Simulation summary

Task: estimate the PBEsol result for Sn2TiSiO8 (P3m1, no. 156) (external pressure of 3 GPa).
Answer: volume per atom 23.6 A^3/atom

Q: What does BLYP give for Fe3NiN (Pm-3m) (-1.5% uniaxial strain along [110]) (remark: doubtful: it includes the strain energy of another functional's geometry)?
A: The E_strain is 7.781 meV per atom.